DFT results

Q: What does r²SCAN give for the (20-21) surface of Au₃Rh₂Y₃ (P-62m, No. 189)?
A: The E_surf is 1.21 J m-2.

Q: What does DFT-LDA give for the (010) surface of Nb3N (Pnma)?
A: The E_surf is 2.75 J m-2.